DFT results

* monoclinic HfO2 (P2_1/c, #14), Sr replacing Hf paired with an interstitial Cu atom, charge 0, spin 1/2, about C1 symmetry, nucleus: Sr with 7 O at 2.27 to 2.48 Å, part of the defect, 3.04 Å from the atom with the most spin: DD-PBE0 on HSE06 geometries (remark: the isotropic part lacks core polarization) isotropic ⁸⁷Sr hyperfine coupling constant 0.67 MHz, dipolar hyperfine coupling constant T of ⁸⁷Sr (A∥ = a_iso + 2T) 0.03 MHz
* amorphous In-Ga-Zn oxide (In:Ga:Zn = 5:1:6), In atom (neighbours O at 2.09, 2.18, 2.19 and 2.27 Å; nearest metal Zn at 3.03 Å; 1.96 Å from the defect) with the most spin in its sphere at an O vacancy with one H 3.5 Å away (charge 0; as H on metal; the missing O was bonded to 3 In; the metals nearest to the vacant site are In at 2.0 Å, In at 2.3 Å, In at 2.5 Å, In at 2.8 Å and Zn at 3.4 Å): HSE06 on r2SCAN geometries (remark: a learned potential made the glass; it may ionize in a larger cell; this form is never the stable one in HSE06) s-projected atomic spin population (PAW sphere) 0.107 electrons, l = 1 projected spin population in the atom's PAW augmentation sphere 0.067 electrons, spin-up minus spin-down d occupation in the atom's PAW sphere 0.008 electrons